Formula	Case	Method	Remark	Nuclear quadrupole coupling constant C_Q of ⁷³Ge [MHz]	Voronoi spin population of the atom [electrons]
α-quartz GeO₂	(V_O–V_O) defect complex, charge +1, spin 1/2, about C1 symmetry, nucleus: Ge with 2 O at 1.78 Å and 1 Ge at 2.56 Å, with the most spin	PBEsol on HSE06 geometries	this charge is never the stable one	31.9	0.460